compound	symmetry	system	functional	net magnetic moment [μB per atom]
Al$_{6}$Co$_{5}$Pt	Cmmm	-	DFT (PBEsol)	0.12
NiRh$_{5}$	Cmmm	in the Rh$_{5}$Pt lattice	BEEF-vdW	0.38